DFT results

HSE06 run on K2PaIr3O12 in C2 finished: calculated band gap = 0.58 eV